DFT results

DFT-r2SCAN predicts that orthorhombic MnAlIn in Imma (remark: not the ground state) has a volume of 19.7 Å³ per atom. optB88-vdW predicts that MgS2O6 in R3 has a volume of 13.3 Å³ per atom.